Calculated properties

* Ti5NbRu6 (space group Immm, #71): r2SCAN+SOC density of states N(E) averaged over approximately E_F ± 0.4 eV 0.402 states/eV per atom
* Ti3Ta4NbC4 (space group P3m1): rev-vdW-DF2 density of states N(E) averaged over approximately E_F ± 0.4 eV 0.670 states/eV per atom
* La14YAl (space group P4/mmm), neutral Al-on-La antisite (site 1 of 5), 32-atom cell: HSE12s density of states N(E) averaged over approximately E_F ± 0.4 eV 1.202 states/eV per atom
* Sc2C (space group P-3m1, #164), Co atom occupying a Sc lattice site (Co_{Sc}), substitution level 1/18: PBEsol density of states N(E) averaged over approximately E_F ± 0.4 eV 0.814 states/eV per atom
* YPtCuGa2 (space group P4/nmm), Au substituting for Pt, 1 in 6: HSE06 density of states N(E) averaged over approximately E_F ± 0.4 eV 0.395 states/eV per atom
* LaPdNi4 (space group Cmmm, #65), neutral vacancy on the Ni sublattice (V_{Ni}) (8-fold site), supercell size: 36 atoms: PBEsol density of states N(E) averaged over approximately E_F ± 0.4 eV 1.225 states/eV per atom, spin polarisation of the electronic states near the Fermi level -23.07 %, M_tot per cell 5.77 μ_B, largest single-site spin moment (m_max) 0.321 μ_B
* D019 Ti3In, Mn atom occupying an In lattice site (Mn_{In}), substitution level 1/6: PBEsol (remark: doubtful: the average over energy may be far from the value at the Fermi level itself, and can even change the other way) density of states N(E) averaged over approximately E_F ± 0.4 eV 1.269 states/eV per atom
* SrRhCoSn2 (space group P4/nmm, #129): HSE06 density of states N(E) averaged over approximately E_F ± 0.4 eV 0.487 states/eV per atom
* CaNiAgGe (space group P4/nmm, #129), Si atom occupying a Ge lattice site (Si_{Ge}), substitution level 1/8: LDA density of states N(E) averaged over approximately E_F ± 0.4 eV 0.595 states/eV per atom
* Sc4InC2S (space group P-6m2), Zn substituting for In, 1 in 4: r2SCAN density of states N(E) averaged over approximately E_F ± 0.4 eV 0.313 states/eV per atom
* HfRuGa5 (space group P4/mmm): PBEsol density of states N(E) averaged over approximately E_F ± 0.4 eV 0.364 states/eV per atom
* TaSn4S7Se3 (space group P3m1, #156), neutral S self-interstitial (S_{i}), supercell size: 45 atoms: rVV10 density of states N(E) averaged over approximately E_F ± 0.4 eV 0.216 states/eV per atom
* La2Pt4Ga3Si (space group C222, #21), Ge atom occupying a Ga lattice site (Ge_{Ga}) (5-fold site), substitution level 1/9: optPBE-vdW density of states N(E) averaged over approximately E_F ± 0.4 eV 0.539 states/eV per atom
* Pd8Zn2Se (space group P4/mmm, #123), P atom occupying a Se lattice site (P_{Se}), substitution level 1/4: PBEsol density of states N(E) averaged over approximately E_F ± 0.4 eV 0.669 states/eV per atom
* TiW2Mo4Al (space group R-3m, #166), neutral W-on-Ti antisite defect (W_{Ti}), supercell size: 32 atoms: HSE06 density of states N(E) averaged over approximately E_F ± 0.4 eV 0.615 states/eV per atom
* RhCoNiAl3 (space group P3m1, #156): HSE06 density of states N(E) averaged over approximately E_F ± 0.4 eV 0.210 states/eV per atom, spin polarisation of the electronic states near the Fermi level 27.83 %, largest single-site spin moment (m_max) 1.569 μ_B
* ZrNiCuAl (space group P-3m1, #164), Ga atom occupying an Al lattice site (Ga_{Al}) (next to 6 Ni), substitution level 1/8: PBEsol density of states N(E) averaged over approximately E_F ± 0.4 eV 0.546 states/eV per atom
* HfPtPd2Te8 (space group P3m1, #156), neutral Pd-on-Te antisite defect (Pd_{Te}) (site 2 of 8), supercell size: 36 atoms: PBEsol density of states N(E) averaged over approximately E_F ± 0.4 eV 0.402 states/eV per atom
* Cr3Si-type Mo3Si, Cu atom occupying a Si lattice site (Cu_{Si}), substitution level 1/8: HSE12 density of states N(E) averaged over approximately E_F ± 0.4 eV 0.346 states/eV per atom
* ZrTi5C6 (space group P-3m1, #164), N atom occupying a C lattice site (N_{C}) (site 1 of 3), substitution level 1/24: HSE06 density of states N(E) averaged over approximately E_F ± 0.4 eV 0.110 states/eV per atom
* NbPd3Zn2 (space group P4/mmm, #123): r2SCAN+SOC density of states N(E) averaged over approximately E_F ± 0.4 eV 0.401 states/eV per atom
* hexagonal ZrO (space group P-62m, #189), La atom occupying a Zr lattice site (La_{Zr}) (6-fold site), substitution level 1/18: r2SCAN+SOC density of states N(E) averaged over approximately E_F ± 0.4 eV 0.156 states/eV per atom
* Hf4IrPd (space group P4/mcc), Ni substituting for Pd, 1 in 4: TM density of states N(E) averaged over approximately E_F ± 0.4 eV 1.108 states/eV per atom
* Hf3Zr2CN4 (space group R3m, #160), neutral vacancy on the Zr sublattice (V_{Zr}) (site 1 of 2), supercell size: 30 atoms: PBEsol density of states N(E) averaged over approximately E_F ± 0.4 eV 0.242 states/eV per atom